DFT results

Zr2Pt2Zn (P4/mbm, No. 127) by r2SCAN => Vzz at the Zr nucleus 6.79 ×10²¹ V/m², (Vxx − Vyy)/Vzz at the Zr site 0.80, magnitude of CQ(Zr) 28.9 MHz, frequency of the uppermost Zr NQR line 7.90 MHz, Vzz at the Zn nucleus 4.02 ×10²¹ V/m², (Vxx − Vyy)/Vzz at the Zn site 0.00
NaBa4CuO4(CO3)2 (I-42m) by r2SCAN => Vzz at the Na nucleus 0.78 ×10²¹ V/m², (Vxx − Vyy)/Vzz at the Na site 0.00, magnitude of CQ(Na) 1.96 MHz, frequency of the uppermost Na NQR line 0.979 MHz, Vzz at the Ba nucleus 4.02 ×10²¹ V/m², (Vxx − Vyy)/Vzz at the Ba site 0.71